DFT results

formula  case  functional  remark  min. nonbonded d(H···La), H in adsorbate, La in surface [angstrom]  largest change in C-H bond length on adsorption [angstrom]
CH4 on a hydroxylated hexagonal La2O3(0001) slab with 10.0 surface OH per nm²  adsorbed without dissociation, 0.83/nm²  r2SCAN+rVV10  one of several forms of this termination; the surface is metastable, as it has a lower form  3.23  0.004